DFT results

* 5-layer stack of WSe2 in AbA BcB AbA BcB CbC stacking, sites labeled bottom to top, uppercase for anions and lowercase for cations: HSE06 on r²SCAN+rVV10 geometries (remark: not checked against measurements) valence band maximum relative to the vacuum above (at Γ) -5.258 eV, share of the valence band maximum on layer 1 from the bottom 5 %, share of the valence band maximum on layer 2 from the bottom 25 %, share of the valence band maximum on layer 3 from the bottom 35 %, share of the valence band maximum on layer 4 from the bottom 28 %, share of the valence band maximum on layer 5 from the bottom 7 %
* H-MoSTe/MoSe2 heterobilayer with AbA CaC stacking (top layer S-Mo-Te from the bottom up), stacking sequence read from the bottom up, capital letters denote anions, lattice-matched by strain: rev-vdW-DF2 with spin-orbit coupling (remark: not checked against measurements) valence band maximum relative to the vacuum above (at Γ) -3.862 eV, share of the valence band maximum on layer 1 from the bottom 59 %, share of the valence band maximum on layer 2 from the bottom 41 %, conduction band minimum relative to the vacuum above (at 0.56 of the way from Γ to K) -3.527 eV, share of the conduction band minimum on layer 1 from the bottom 3 %, share of the conduction band minimum on layer 2 from the bottom 97 %